Calculated properties

the insertion reaction SnCl2 + SiCl2 → Sn(SiCl3)Cl in the gas phase was studied in ωB97X-D3(BJ), where its 298 K reaction entropy at 1 bar equals -158.8 J/(mol K) and its reaction zero-point energy change ΔE_ZPE equals 5.9 kJ mol⁻¹.

the reaction of Ti(CH3O)2F2 with CH3OH to form Ti(CH3O)3F and HF in the gas phase was studied in ωB97X-D3(BJ), where its 298 K reaction entropy at 1 bar equals -30.6 J/(mol K) and its reaction zero-point energy change ΔE_ZPE equals -6.2 kJ mol⁻¹.

the gas-phase oxidative addition TaHCp2 + Si2H6 → TaH(SiH3)2Cp2 was studied in ωB97X-D3(BJ), where its 298 K reaction entropy at 1 bar equals -203.2 J/(mol K) and its reaction zero-point energy change ΔE_ZPE equals 18.6 kJ mol⁻¹.

Within ωB97X-D3(BJ), the gas-phase abstraction Ga(C2H5)3 + CF3 → Ga(CH3CH)(C2H5)2 + CHF3 is found to have a 298 K reaction entropy at 1 bar of 5.7 J/(mol K) and a reaction zero-point energy change ΔE_ZPE of 1.2 kJ mol⁻¹.

Within PBE0-D3(BJ), the gas-phase reaction Ti(OMe)3(SMe) → Ti(OMe)3 + SMe (remark: not checked against measurements) is found to have an entropy of reaction, ΔS_rxn (T = 298 K, P = 1 bar) of 172 J/(mol K).

Within ωB97X-D3(BJ), the reaction of SiBr4 with (CH3)3CNH2 to form SiBr3NHC(CH3)3 and HBr in the gas phase is found to have a 298 K reaction entropy at 1 bar of -13.1 J/(mol K) and a reaction zero-point energy change ΔE_ZPE of -11.4 kJ mol⁻¹.

Within ωB97X-D3(BJ), the gas-phase protolysis Ni(tmeda)Cl2 + HN(CH3)2 → Ni(N(CH3)2)(tmeda)Cl + HCl (tmeda: tetramethylethylenediamine) is found to have a 298 K reaction entropy at 1 bar of -22.6 J/(mol K) and a reaction zero-point energy change ΔE_ZPE of -16.7 kJ mol⁻¹.

the insertion reaction Ta(CH3)3Cl2 + GeH2 → Ta(GeH2Cl)(CH3)3Cl in the gas phase was studied in ωB97X-D3(BJ) (remark: the bond is only partly broken in the product), where its 298 K reaction entropy at 1 bar equals -186.3 J/(mol K) and its reaction zero-point energy change ΔE_ZPE equals 22.4 kJ mol⁻¹.

the gas-phase formation of MoO(C2H5)F3 and Al(C2H5)2F from MoOF4 and Al(C2H5)3 via ligand exchange was studied in ωB97X-D3(BJ), where its 298 K reaction entropy at 1 bar equals 15.8 J/(mol K) and its reaction zero-point energy change ΔE_ZPE equals 3.1 kJ mol⁻¹.

the silyl-transfer reaction NbI5 + Si2H6 → Nb(SiH3)I4 + SiH3I in the gas phase was studied in ωB97X-D3(BJ), where its 298 K reaction entropy at 1 bar equals 5.3 J/(mol K).

Within ωB97X-D3(BJ), the gas-phase reaction Ru(cyclo[CHCHCHCHN])(EtCp) + C6H5OH → Ru(OC6H5)(cyclo[CHCHCHCHN]) + EtCpH (second reactant: a molecular model of a phenolic hydroxyl; surface modeled: an oxidised carbon mask, or a resist; EtCpH: 1-ethylcyclopentadiene) (remark: the new group bends back onto the metal, which a surface may not allow) is found to have a 298 K reaction entropy at 1 bar of 17.6 J/(mol K) and a reaction zero-point energy change ΔE_ZPE of -7.7 kJ mol⁻¹.

the reaction of TaCl5 with CH3SH to form Ta(CH3S)Cl4 and HCl in the gas phase was studied in ωB97X-D3(BJ), where its 298 K reaction entropy at 1 bar equals -14.0 J/(mol K) and its reaction zero-point energy change ΔE_ZPE equals -2.7 kJ mol⁻¹.

the gas-phase formation of MoH4Cl and AlH2Cl from MoH3Cl2 and AlH3 via ligand exchange was studied in ωB97X-D3(BJ), where its 298 K reaction entropy at 1 bar equals 14.0 J/(mol K) and its reaction zero-point energy change ΔE_ZPE equals 2.8 kJ mol⁻¹.

Within ωB97X-D3(BJ), the gas-phase protolysis Ti(N(CH3)2)3Cp + HCl → Ti(N(CH3)2)3Cl + CpH is found to have a 298 K reaction entropy at 1 bar of 40.9 J/(mol K) and a reaction zero-point energy change ΔE_ZPE of 6.3 kJ mol⁻¹.

Within ωB97X-D3(BJ), the gas-phase abstraction Ni(EtCp)2 + CH3 → Ni(cyclo[C(CHCH3)CHCHCHCH])(EtCp) + CH4 is found to have a 298 K reaction entropy at 1 bar of -17.1 J/(mol K) and a reaction zero-point energy change ΔE_ZPE of 8.8 kJ mol⁻¹.

Within ωB97X-D3(BJ), the reaction of WO(NH2)3F with NH3 to form WO(NH2)4 and HF in the gas phase is found to have a 298 K reaction entropy at 1 bar of -2.1 J/(mol K) and a reaction zero-point energy change ΔE_ZPE of -4.7 kJ mol⁻¹.

Within ωB97X-D3(BJ), the gas-phase oxidative addition RhCp + HF → RhHCpF is found to have a 298 K reaction entropy at 1 bar of -128.5 J/(mol K) and a reaction zero-point energy change ΔE_ZPE of 5.5 kJ mol⁻¹.

Within ωB97X-D3(BJ), the gas-phase protolysis Cu(dmap)2 + N2H4 → Cu(NH2NH)(dmap) + Hdmap (Hdmap: 1-dimethylamino-2-propanol, dmap: 1-dimethylamino-2-propoxide) is found to have a 298 K reaction entropy at 1 bar of 49.5 J/(mol K) and a reaction zero-point energy change ΔE_ZPE of -5.2 kJ mol⁻¹.